{"compound": "CaN4Ni5", "space_group": "R-3m", "method": "r2SCAN", "remark": "the magnetic order is undecided", "net moment [μB per atom]": 0.0}
{"compound": "AsPSrZn2", "space_group": "P3m1", "method": "r2SCAN", "energy of formation [eV per atom]": -0.8}
{"compound": "GeMg2Sr", "space_group": "Cmcm", "method": "r2SCAN", "net moment [μB per atom]": 0.0}
{"compound": "InThMo2N5", "space_group": "P3", "method": "r2SCAN", "density [g/cm³]": 8.26, "energy above competing phases [meV/atom]": 142, "cohesive energy [eV/atom]": 5.56, "states at Fermi level [per eV per atom]": 0.06}
{"compound": "BaGe2NbN5", "space_group": "P212121", "method": "r2SCAN", "density [g/cm³]": 5.13, "energy above competing phases [meV/atom]": 29, "cohesive energy [eV/atom]": 5.15}
{"compound": "CInTi", "space_group": "Pmmn", "method": "r2SCAN", "net moment [μB per atom]": 0.0}
{"compound": "Ag3As5Ru2", "space_group": "Cmc21", "method": "r2SCAN+rVV10", "volume [Å³ per atom]": 17}
{"compound": "InSn3Sb", "space_group": "Imma", "system": "(011) surface", "method": "r2SCAN+rVV10", "surface energy [J/m²]": 0.6}